Compound; Space group; Case; Method; Result
Cs2ClBr; P4/mmm; +3.6% biaxial strain in the (001) plane, other dimensions held; PET-OMAD-S (machine-learned potential); "ΔE vs. the undeformed cell 10.85 meV per atom; mean in-plane stress σ∥ (positive = tensile) 1.243 GPa"
orthorhombic MgSiN2; Pna21; +3% uniaxial strain along [100], other dimensions held; SevenNet-l3i5 (machine-learned potential); "ΔE vs. the undeformed cell 9.048 meV per atom; σ (uniaxial, tension positive) 8.746 GPa"
orthorhombic FeTiBi2O6; No. 38; -4.5% biaxial strain in the (001) plane, other dimensions held; MACE-MPA-0 (machine-learned potential); "ΔE vs. the undeformed cell 39.27 meV per atom; mean in-plane stress σ∥ (positive = tensile) -9.101 GPa"
monoclinic IrNa2O3; No. 12; -1.5% biaxial strain in the (001) plane; SevenNet-0 (machine-learned potential); "ΔE vs. the undeformed cell 2.953 meV per atom; mean in-plane stress σ∥ (positive = tensile) -2.670 GPa"
CdHgZnTe3; P3m1; -2.4% biaxial strain in the (0001) plane; PET-MAD-S 1.6 (machine-learned potential); "ΔE vs. the undeformed cell 8.955 meV per atom; mean in-plane stress σ∥ (positive = tensile) -1.876 GPa"
orthorhombic Mo2NbTi; No. 44; -1.6% uniaxial strain along [100]; PET-OMat-S (machine-learned potential); "ΔE vs. the undeformed cell 2.954 meV per atom; σ (uniaxial, tension positive) -3.599 GPa"
trigonal CrWS2Se2; No. 156; +3.38% shear strain between [11-20] and [0001]; rev-vdW-DF2; "ΔE vs. the undeformed cell 1.040 meV per atom; shear stress τ 0.508 GPa"
NiAs-type MoN; No. 194; +3% uniaxial strain along [11-20]; MACE-MPA-0 (machine-learned potential); "ΔE vs. the undeformed cell 12.91 meV per atom; σ (uniaxial, tension positive) 13.20 GPa"
SnGeO4; Cmmm; -2% biaxial strain in the (001) plane; rigid-ion Morse (force field); "ΔE vs. the undeformed cell 13.23 meV per atom; mean in-plane stress σ∥ (positive = tensile) -10.24 GPa"
ordered W0.5Mo0.5S2; -; ultrathin sheet, -1% biaxial strain in its plane; Stillinger-Weber (force field); "ΔE vs. the undeformed cell 2.605 meV per atom; average in-plane stress (tensile positive) -1.524 N/m"
K3Au3Sb2; R-3m; +0.75% uniaxial strain along [0001]; GGA-PBE; "ΔE vs. the undeformed cell 0.164 meV per atom; σ (uniaxial, tension positive) 0.223 GPa"
tetragonal ordered Ge0.5Si2.5N4; No. 82; +1% biaxial strain in the (001) plane; GFN1-xTB (tight binding); "ΔE vs. the undeformed cell 1.953 meV per atom; mean in-plane stress σ∥ (positive = tensile) 2.943 GPa"